Within HSE06 on r2SCAN geometries, a Ga atom (neighbours O at 1.89, 1.89, 1.92, 2.01 and 2.02 Å; H at 2.14 Å; nearest metal Ga at 2.91 Å; 2.14 Å from the defect) at interstitial H (charge 0; as H on metal; nearest metals Zn at 2.0 Å, Ga at 2.1 Å, Ga at 2.6 Å, Ga at 2.9 Å and Ga at 3.2 Å) in amorphous In-Ga-Zn oxide (In:Ga:Zn = 1:4:1) (remark: a learned potential made the glass; this form is never the stable one in HSE06) is found to have a net s spin on the atom (in its PAW sphere) of -0.005 electrons, a net p spin on the atom (in its PAW sphere) of -0.004 electrons and a net d spin on the atom (in its PAW sphere) of 0.007 electrons.